First-principles data

Gd₄Mo₄O₁₁ in Pbam was studied in r2SCAN+U, where its m_e*[001] equals 1.4 m_e.

Within r2SCAN+rVV10, BiCeNSe₂ in P4/nmm is found to have an electron DOS mass m_de of 0.79 m_e, a conduction-band effective DOS at 300 K of 1.7e+19 per cm³, a CB1–CB2 separation of 0.05 eV, an effective mass of holes of 1.3 m_e, a hole density-of-states effective mass of 2.7 m_e and a N_V (300 K) of 1.1e+20 per cm³.

Within r2SCAN meta-GGA, La2Rh2Au3 in C2/m is found to have a mean interband ε″ (800–2500 nm) of 28.

Within r2SCAN meta-GGA, AuCa₃Ga₃ in C2/m is found to have a volume-normalized absorption cross section of a small nanosphere in water (400–700 nm) of 26 μm²/μm³ and a volume-normalized absorption cross section of a small nanosphere in water (700–1350 nm) of 6.8 μm²/μm³.

Within r2SCAN meta-GGA, Ge₄Ni₄ScTi₂ in Immm is found to have a number of electrons in occupied 4s states per Ge atom of 1.4, a centre of gravity of the occupied Ge 4s states with respect to the Fermi energy of -9.63 eV, a number of electrons in occupied 4p states per Ge atom of 3.3 and a centre of gravity of the occupied Ge 4p states with respect to the Fermi energy of -3.79 eV.

Within r2SCAN+rVV10, HgK₂SeTe in P2₁/m is found to have a formation enthalpy of -0.9 eV/atom.

C4H5N5O2 in P21/c was studied in r2SCAN+rVV10, where its number of electrons in occupied 2p states per C atom equals 2.5, its mean energy of the filled carbon 2p states measured from the valence band edge equals -5.32 eV, its number of electrons in occupied 1s states per H atom equals 0.4, its mean energy of the filled hydrogen 1s states measured from the valence band edge equals -6.92 eV, its number of electrons in occupied 2p states per O atom equals 4.9 and its mean energy of the filled oxygen 2p states measured from the valence band edge equals -2.74 eV.

Within r2SCAN meta-GGA, GeSnV₆ in Amm2 is found to have a V 3d PDOS at E_F (states/eV/V atom) of 0.89, a Sn 5s PDOS at E_F (states/eV/Sn atom) of 0.008, a Sn 5p PDOS at E_F (states/eV/Sn atom) of 0.12, a Ge 4s PDOS at E_F (states/eV/Ge atom) of 0.010 and a Ge 4p PDOS at E_F (states/eV/Ge atom) of 0.12.